DFT results

At the r2SCAN+rVV10 level, a top Ba atom (originally bonded to 7 F) carrying 2 Me2amd (the surface has 2 F fewer; Me2amd = N,N'-dimethylacetamidinate) on BaF2(111) surface (simulation cell with a 1.48 nm² cross-section parallel to the surface) shows a Bader charge of the Ba atom of 1.67 e, a total Bader charge of the ligands of -1.63 e, an outward displacement of the Ba atom of 0.13 Å, a length of the Ba atom's shortest bond to the surface of 2.61 Å and a number of the Ba atom's remaining bonds to the surface of 5.